Within WC, the (10-11) face of Ru₄Ir in #166 (t_film = 9.2 Å) is found to have a density of states N(E) averaged over approximately E_F ± 0.2 eV of 1.302 states/eV per atom.

Within MGGAC, a neutral vacant nitrogen site (Va_N) (site 1 of 2) in Hf₈Al₂C₃N₃ in #164 (48-atom host supercell) is found to have a density of states N(E) averaged over approximately E_F ± 0.4 eV of 0.283 states/eV per atom.

Sc₇Ge₂Te₂ in #44 was studied in r²SCAN, where its lattice parameter a equals 4.002 Å, its b lattice parameter equals 13.87 Å and its lattice constant c equals 8.871 Å.

Within r²SCAN, the (110) face of VWPd₄ in #123 (t_film = 7.7 Å) is found to have a surface energy γ of 2.19 J m-2.

Within HISS+SOC, the (100) surface of K2NaSbO4 in I-4 (6.1 Å film) is found to have an ionization energy of 7.65 eV.

Substitutional gold on the copper site (Au_Cu) (next to 6 Al and 6 Cu) in AgCu₄Al₃ in #156 (with 25% gold) was studied in r²SCAN, where its density of states N(E) averaged over approximately E_F ± 0.4 eV equals 0.272 states/eV per atom.

Within r²SCAN, the (110) face of PbCO₂Cl in #12 (t_film = 12.4 Å) is found to have a surface energy γ of 0.23 J m-2.

Within r²SCAN, the (10-10) face of AlTiSiN in #186 (t_film = 4.9 Å) is found to have a distance between the top and bottom atomic planes of the slab of 5.294 Å.